We ran DFT-r2SCAN on Ta4W3Pt (Pmmm) and found that its volume-normalised absorption cross-section of a small spherical particle in water over 400–700 nm is 13 μm²/μm³ and its volume-normalised absorption cross-section of a small spherical particle in water over 700–1350 nm is 3.2 μm²/μm³.

We ran DFT-r2SCAN on Sc2AgAu (P4/mmm) and found that its volume-normalised absorption cross-section of a small spherical particle in water over 400–700 nm is 27 μm²/μm³ and its volume-normalised absorption cross-section of a small spherical particle in water over 700–1350 nm is 10 μm²/μm³.

When NbW14Mo (Cmmm) is calculated with DFT-r2SCAN, the volume-normalised absorption cross-section of a small spherical particle in water over 400–700 nm is 11 μm²/μm³ and the volume-normalised absorption cross-section of a small spherical particle in water over 700–1350 nm is 4.9 μm²/μm³.

When LaYCoCu (Amm2) is calculated with DFT-r2SCAN, the volume-normalised absorption cross-section of a small spherical particle in water over 400–700 nm is 19 μm²/μm³ and the volume-normalised absorption cross-section of a small spherical particle in water over 700–1350 nm is 5.9 μm²/μm³.

We ran DFT-r2SCAN on BaPd5P2 (Immm) and found that its volume-normalised absorption cross-section of a small spherical particle in water over 400–700 nm is 19 μm²/μm³ and its volume-normalised absorption cross-section of a small spherical particle in water over 700–1350 nm is 8.9 μm²/μm³.

When Fe5Ir3 (Cmmm) is calculated with DFT-r2SCAN, the volume-normalised absorption cross-section of a small spherical particle in water over 400–700 nm is 12 μm²/μm³ and the volume-normalised absorption cross-section of a small spherical particle in water over 700–1350 nm is 5.3 μm²/μm³.

We ran DFT-r2SCAN on Sc2ZnSi2 (C2/m) and found that its volume-normalised absorption cross-section of a small spherical particle in water over 400–700 nm is 13 μm²/μm³ and its volume-normalised absorption cross-section of a small spherical particle in water over 700–1350 nm is 6.2 μm²/μm³.

We ran DFT-r2SCAN on YPtGe (Pnma) and found that its volume-normalised absorption cross-section of a small spherical particle in water over 400–700 nm is 16 μm²/μm³ and its volume-normalised absorption cross-section of a small spherical particle in water over 700–1350 nm is 7.9 μm²/μm³.